An O atom (bonded to 4 Zn; to 5 Zn without the defect; 2.98 Å from the defect) at an O vacancy (charge 0; the missing O was bonded to 4 Zn; nearest metals Zn at 1.4 Å, Zn at 1.7 Å, Zn at 2.1 Å, Zn at 2.5 Å and Zn at 3.6 Å) in In-Zn-O in the amorphous phase (In:Zn at. ratio 1:5) was studied in r2SCAN meta-GGA (remark: not checked against measurements; a learned potential made the glass; with the core hole its sign may differ), where its initial-state ΔBE(O 1s) vs. the O mean in the defect-free film equals 0.84 eV and its ΔEB(O 1s, initial state) with respect to the same site in the defect-free cell equals 0.25 eV.
An In atom (bonded to 5 O; 3.25 Å from the defect) at an O vacancy holding one H (charge +1; as H on metal; the missing O was bonded to 1 In, 2 Ga and 1 Zn; nearest metals Ga at 1.8 Å, Zn at 2.0 Å, Ga at 2.3 Å, In at 2.6 Å and In at 3.3 Å) in amorphous In-Ga-Zn oxide (In:Ga:Zn = 2:1:3) was studied in LAK on r2SCAN geometries (remark: such values missed their lab check, which had only other elements; a learned potential made the glass), where its ¹¹⁵In nuclear quadrupole coupling constant (C_Q) equals -194 MHz.
The Fe interstitial (Fe_{i}) in cubic indium(III) oxide was studied in HSE06 hybrid DFT (remark: a lower state may be missing; less sure for a partly filled d or f shell; the host's gap may be too narrow; this method missed its lab check), where its (3+/2+) CTL above the VBM equals 1.33 eV and its (3+/2+) CTL below the CBM equals 1.28 eV.
Within r2SCAN meta-GGA, antipolar Pbca Hf0.5Zr0.5O2 co-doped with 12.5% Al and 6.25% Si on the cation sublattice and charge-compensated by 3.12% vacancies on the O sublattice (zero external stress, random alloy modelled by one Hf13Zr13Al4Si2O62 SQS) (remark: not checked against measurements; the polar phase is strongly distorted) is found to have a relative energy (polar Pca2_1 phase = 0) of -14.0 meV per formula unit.
A Zn atom (bonded to 4 O; 3.29 Å from the defect) at interstitial H (charge -1; as H on metal; nearest metals Ga at 1.6 Å, Zn at 1.9 Å, Zn at 2.6 Å, Ga at 2.7 Å and Ga at 3.1 Å) in amorphous In-Ga-Zn-O (In:Ga:Zn = 1:3:6) was studied in r2SCAN meta-GGA (remark: not checked against measurements; a learned potential made the glass; usually not the lowest form at this charge; without the cell's charged background, about 0.2 eV higher per unit of positive charge; with the core hole its sign may differ), where its initial-state ΔBE(Zn 1s) vs. the Zn mean in the defect-free film equals -0.23 eV and its ΔEB(Zn 1s, initial state) with respect to the same site in the defect-free cell equals -0.10 eV.
Substitutional Na on the Zn site adjacent to the H interstitial (Na_{Zn}–H_{i}) in cubic zinc sulphide (charge 0, C3v symmetry, local vibrational mode: the 4th highest of 8, mostly of atoms other than the defect's H and Na) was studied in r2SCAN meta-GGA (remark: may lie within the host's longitudinal optical band), where its kinetic energy distribution (KED) fraction for the most strongly contributing of 3 S atoms located 2.53 Å from the defect Na equals 0.23, its fraction of the mode's kinetic energy on an S atom 2.53 Å from the defect's Na (2nd largest fraction among 3 such atoms) equals 0.23, its proportion of the vibrational mode's kinetic energy carried by an S neighbour 2.53 Å away from the Na of the defect (3rd greatest share of 3 such neighbours) equals 0.22 and its proportion of the vibrational mode's kinetic energy localised on the sodium of the defect equals 0.02.
Within B2GP-PLYP-D3(BJ)//ωB97X-D3(BJ), the gas-phase dissociation Mg(NH2)(NEtMe) → Mg(NEtMe) + NH2 (remark: not checked against measurements) is found to have a bond strength (BDE, 0 K) of 3.56 eV.
Within r2SCAN ΔSCF on r2SCAN+rVV10 geometries, a Cl atom (bonded to Hf of the surface) of the adsorbed product of the step HfCl3* → HfCl2* + Cl* (earlier: HfCl4 dissociates at its bond to Cl) on clean m-HfO2(-111) (at a coverage of 0.76/nm²) (remark: its lab check passed, but had no case like this; the product may have lower forms) is found to have a Cl 2p3/2 binding energy (referenced to the vacuum level of the adsorbate-free surface, calibrated to one measured line) of 202.73 eV.
B on C's site next to P on Si's site in 4H-SiC (P63mc) (in its lowest form at each charge) was studied in HSE06 hybrid DFT (remark: not checked against measurements), where its relaxation volume in charge state 0 equals 2.3 Å³, its dE_f/dε for biaxial strain in the (001) plane, tension positive, q = 0 equals -59 meV/% and its strain coefficient of the formation energy for uniaxial stress along [100], tension positive, charge state q = 0 equals -23 meV/%.
An O atom (bonded to 1 In, 1 Ga and 1 Zn; to 2 In, 1 Ga and 1 Zn without the defect; 2.57 Å from the defect) at an O vacancy holding one H (charge -1; as H on metal; the missing O was bonded to 1 In, 1 Ga and 1 Zn; nearest metals Ga at 1.8 Å, Zn at 2.0 Å, In at 2.5 Å, Zn at 3.0 Å and Zn at 3.3 Å) in amorphous In-Ga-Zn-O (In:Ga:Zn = 2:1:2) was studied in r2SCAN meta-GGA (remark: not checked against measurements; a learned potential made the glass; it may ionize in a larger cell; metals trap two of the electrons, and in HSE06 such forms are almost never as stable as charge +1; includes a lasting rearrangement of the glass; without the cell's charged background, about 0.2 eV higher per unit of positive charge; with the core hole its sign may differ), where its initial-state ΔBE(O 1s) vs. the O mean in the defect-free film equals -0.01 eV and its ΔEB(O 1s, initial state) with respect to the same site in the defect-free cell equals -0.14 eV.
Within rev-vdW-DF2, the reaction Ru(acac)3* → Ru(CH3C(O)CHC(CH2)O)(acac)2* + H* on Ru(0001) precovered with 0.6 acac per nm² (1.59 nm² cell, acac: acetylacetonate) is found to have a r(C···H) of the scissile bond in the transition structure of 1.42 angstrom, a rigid-slab imaginary frequency at the first-order saddle point, given as a positive number of 741 1/cm, a q_Bader(ads) at the TS of -1.14 e and a zero-point energy correction to the forward activation energy of -0.13 eV.
Within a collision-limit estimate on CCSD(T)//PBE0-D3(BJ), the gas-phase reaction AgCl(CO) → AgCl + CO (remark: not checked against measurements) is found to have an upper bound on log10(k∞/s⁻¹) at 200 °C of 5.6, an upper bound on log10(k∞/s⁻¹) at 300 °C of 7.7 and an upper bound on log10(k∞/s⁻¹) at 400 °C of 9.1.
Within rev-vdW-DF2, CH3F/Al3Ta(110) (Al-terminated) is found to have a shortest F–Al bond length between adsorbate and surface of 2.27 angstrom, a longest C-H bond length in the adsorbate of 1.10 angstrom and a carbon–fluorine bond length in the adsorbate of 1.44 angstrom.
Within ωB97M-V//r2SCAN+rVV10, the reaction O-H* + AlMe3 → O-AlMe2* + CH4 (AlMe3 = trimethylaluminium) at a full inhibitor layer of acetic acid (bound by AcOH + OH* → C2H3O2* + H2O; 3.4 per nm²), less one molecule per cell, on amorphous SiO2 film surface with an areal OH density of 4.1/nm² (1.45 nm² supercell) (remark: not checked against measurements; one patch of a glass that a learned potential made; the slab has a lower form) is found to have an apparent barrier (transition state vs. separated reactants) of -0.32 eV, an energy barrier with respect to the adsorbed state of 0.79 eV, a shift of the transition-state energy by the inhibitor, inhibited less uninhibited surface, each at its best site of 0.40 eV, a final-state energy with products adsorbed, relative to reactants at infinite separation of -2.16 eV and a ΔEr for non-interacting reactants going to non-interacting products of -2.01 eV.
A Cl atom (in ClW; bonded to W) of reacted WCl5 (split into ClW (on Mo) and 4 × Cl (on Mo)) on bare Mo(110) surface (at a coverage of 0.89/nm²) was studied in PBEsol ΔSCF on r2SCAN+rVV10 geometries (remark: not checked against measurements; other products may be lower; a charge-transfer final state, so the main line may lie higher), where its Cl 2p3/2 core-level shift (CLS) from Cl bound to H in gas-phase HCl after conversion to the vacuum scale by adding the adsorbate-free surface's work function equals -4.25 eV.
atomic chlorine adsorbate on unpassivated InP(110) (surface coverage 0.68 /nm²) was studied in r2SCAN+rVV10, where its E_def(surface) equals 0.91 eV, its adsorbate-slab interaction energy, excluding deformation energies equals -3.44 eV, its non-local van der Waals contribution to the adsorption energy equals -0.10 eV, its ΔZPVE upon adsorption equals 0.03 eV and its ω_max of the adsorbate (harmonic) equals 325 1/cm.
Within r2SCAN + Boltzmann transport, single Ta adsorbate per surface cell on the (110) surface of CsCl-type NiAl (simulation cell covering 93 Å² of surface) (remark: this method missed its lab check on pure metals) is found to have a complement of the specularity parameter, 1 - p (0 for specular scattering) of 0.633, a current-direction-averaged slope of film resistivity versus inverse thickness per surface, thick-film limit of 8.76 μΩ cm nm, a surface-scattering contribution to the resistivity–thickness product per surface, thick-film limit, current along [001] of 5.95 μΩ cm nm, a surface-scattering contribution to the resistivity–thickness product per surface, thick-film limit, current along [1-10] of 11.59 μΩ cm nm, a diffuse electron scattering cross section per defect of 39.8 Å² and a defect-induced increase in the resistivity-thickness product, scaled to a defect density of 1 nm⁻² of 5.51 μΩ cm nm.
gaseous Si(CH3)3(OC(CH3)(CHC(CH3)(O))) (partial pressure 10 Pa in 100 Pa of N2) was studied in unimolecular rate theory on r2SCAN-D4//PBE0-D3(BJ) (remark: the same calculation in ωB97M-V missed its lab check on main-group rates; faster routes may be missing), where its log10 of the upper limit to the total single-step unimolecular decomposition rate in s⁻¹ at 100 °C equals -26.3, its log10 of the upper limit to the total single-step unimolecular decomposition rate in s⁻¹ at 200 °C equals -16.7, its log10 of the upper limit to the total single-step unimolecular decomposition rate in s⁻¹ at 300 °C equals -10.4, its log10 of the upper limit to the total single-step unimolecular decomposition rate in s⁻¹ at 400 °C equals -6.0 and its conservative (lower-bound) decomposition temperature, total one-step unimolecular rate of 0.01 s⁻¹ equals 525 °C.
lanthanum- and cerium-doped Pca2_1 ZrO2 with the two dopants on 6.25% and 3.12% of the cation sites respectively and 1.56% of the O sites vacant for charge compensation (zero external stress, random alloy modelled by one Zr29La2CeO63 SQS) was studied in r2SCAN meta-GGA (remark: not checked against measurements), where its lattice parameter a equals 5.319 angstrom, its b-axis length equals 5.112 angstrom and its unit-cell edge c equals 5.164 angstrom.
Within ωB97M-V//ωB97X-D3(BJ), gaseous Se(SiMe3) (name: (trimethylsilyl)selenium) is found to have a Se 4p component of the MO hosting the attached electron after geometry relaxation of the anion of 90 % and an rms radius of the anion orbital holding the extra electron after geometry relaxation of 1.7 angstrom.
Within B2GP-PLYP-D3(BJ)//ωB97X-D3(BJ), electron-impact cracking of C2F3 gas to CF2C⁺ + F + 2e⁻ (parent molecule: trifluorovinyl radical) (remark: not checked against measurements) is found to have a 0 K thermochemical limit for the reaction of 15.24 eV.
Interstitial Fe in β-Ga2O3 (C2/m) (charge +1, 3 unpaired electrons, no free-carrier scattering, 1e20 defects/cm³, averaged over directions) was studied in HSE06 (partly with r2SCAN force constants) + T-matrix and Boltzmann transport (remark: the same calculation in r2SCAN missed its lab check on dopants that give free carriers; the defect's scattering is probably a little low; leaves out scattering by the defect's spin or reorientation; probably a little high, from the phonon mesh; rough, as an atom is too loosely held to be harmonic), where its lattice thermal conductivity reduction at room temperature equals 24 % and its Δ(1/κ) at room temperature equals 19 m K/kW.
Within PBE0-D3(BJ) on r2SCAN+rVV10 geometries, one NO molecule in Si36N22C28H54 model of a-SiCN:H at 39 at% H (remark: not checked against measurements; the glass is a bond-switching model; the search can miss sites where the gas takes an electron or reacts) is found to have a solution energy E_sol at the lowest-energy site (gas-phase reference, negative = bound, median over 5 simulation cells) of -0.25 eV.
V_Zn decorated with H near the a-Al2O3/a-InGaZn4O7 interface (within non-crystalline InGaZn4O7, 2.4 Å from interface no. 1) was studied in HSE06 hybrid DFT (remark: one site in one model; includes a wider rearrangement of the stack; not checked against measurements), where its dissociation energy for release of a free H atom, defect charge q = 0 in both initial and final states equals 5.37 eV, its energy gain on capture of a free H atom (positive if bound), Fermi level at the a-InGaZn4O7 valence band maximum equals 6.58 eV, its energy released on binding a free H atom, with the Fermi level at mid-gap of amorphous InGaZn4O7 equals 4.53 eV and its energy required to remove the H atom to a free atom, with the Fermi level at the CBM of amorphous InGaZn4O7 equals 3.30 eV.
B on Ge's site in α-GeTe (R3m) (with the pure elements as reservoirs) was studied in HSE06 hybrid DFT (remark: not checked against measurements), where its defect formation enthalpy with the Fermi energy at midgap equals 2.38 eV, its q minimizing the formation energy E_f(q) at EF = Eg/2 above the VBM equals 1 e, its defect formation energy at the valence band maximum (q = +1) equals 2.02 eV, its defect formation energy at the valence band maximum (q = 0) equals 2.45 eV and its defect formation energy at the valence band maximum (q = -1) equals 3.14 eV.
gaseous MoCl2(PMe3)2 (name: dichlorobis(trimethylphosphine)molybdenum) was studied in PBE0-D3(BJ)//ωB97X-D3(BJ) (remark: the singlet is spin-contaminated, so the true gap may differ much; a ground state's spin is unsure), where its singlet energy relative to the quintet (without ZPE) equals 0.31 eV.
Within ωB97M-V//ωB97X-D3(BJ), the abstraction reaction AlCl3 + SiH3 → AlCl2 + SiH3Cl in the gas phase (remark: this method missed its lab check on activation energies; the saddle lies below the separated products) is found to have a 298 K activation enthalpy for the doublet channel measured from the separated-reactant asymptote of 26.7 kJ mol⁻¹.
the gas-phase dissociative electron attachment e⁻ + SiH2(NMe2) → SiH2⁻ + NMe2 was studied in r2SCAN-D4//ωB97X-D3(BJ) (remark: not checked against measurements), where its 0 K thermochemical limit for the reaction equals 1.72 eV.
Within RPBE + harmonic transition-state theory on rescaled rev-vdW-DF2 geometries and vibrations, outdiffusion of atomic carbon at the cobalt/silicon-terminated CoSi(100) surface (carbon at 1.3 atoms per nm², moving from its lowest energy minimum at depths of 2.15 to 4.3 Å to its lowest at depths up to 2.15 Å) (remark: not checked against measurements) is found to have a rate constant at 200 °C expressed as log₁₀(k/s⁻¹) of 9.4, a rate constant at 300 °C expressed as log₁₀(k/s⁻¹) of 10.1 and a rate constant at 400 °C expressed as log₁₀(k/s⁻¹) of 10.6.
Within ωB97X-D3(BJ), the formation of MoO2F and HF from MoO2F2 and a free H atom via gas-phase abstraction is found to have a r(Mo–F) of the reacting bond in the first reactant of 1.84 angstrom, a first-reactant Mayer bond order for the Mo–F bond that undergoes reaction of 0.82 and a Hirshfeld charge of Mo in the first reactant of 1.10 e.
the gas-phase dissociation Li(dmae)⁺ → Li⁺ + dmae (dmae: 2-dimethylaminoethoxo) was studied in ωB97M-V//ωB97X-D3(BJ) (remark: not checked against measurements), where its energy of dissociation at 0 K equals 2.34 eV.
Within optB88-vdW//rev-vdW-DF2, the conversion of adsorbed N2H4 to 2 NH2 adsorbates on acac/Rh(111) at a surface ligand density of 1.3 nm⁻² (1.57 nm² cell, acac: acetylacetonate) (remark: not checked against measurements) is found to have a surface reaction energy ΔE, each adsorbate in its own cell of -1.13 eV.